Computed values

formula  symmetry  method  atomic volume [Å^3/atom]
C1 Ca1  P4/mmm, tetragonal  r2SCAN  22
BaRhIn3  Pnma  r2SCAN  26
Al5 Ni1 Y1  P4/mmm, tetragonal  r2SCAN  17
La2 Ni1 O6 Pt1  C2/m, monoclinic  r2SCAN+U  12
Cu1 F3 Na1  P21/c, monoclinic  r2SCAN+U  12
Cr1 F5 Sn1  Immm, orthorhombic  r2SCAN+U  16
Ca2 O5 U1  P21/c, monoclinic  r2SCAN  15
In1 La2 Rh1  Cmcm, orthorhombic  r2SCAN  29
F6 Ge1 In1 Tl1  P3m1, trigonal  r2SCAN  16
K3 Mn1 O9 Re2  P-3m1, trigonal  r2SCAN+U  13
La2Ga3Ge  P-6m2  r2SCAN  24
Ca8Zn2Sn  Imm2  r2SCAN  32